Computed values

With r2SCAN+rVV10, we obtain for an I atom (bonded to Si, and to Al of the surface; one of 2 alike) of intact adsorbed SiH2I2 on bare Al(111) (coverage 0.91 per nm²) an interatomic distance between bonded I and Si atoms of 2.86 Å, an I–Al bond length to the surface of 2.75 Å and a height above the topmost non-hydrogen atom of the adsorbate-free surface of 3.0 Å.